Computed values

Calculations on Hf3O [P6322] with r2SCAN yield an absorption of a small sphere in water (400 to 700 nm) of 13 μm²/μm³ and an absorption of a small sphere in water (700 to 1350 nm) of 5.5 μm²/μm³.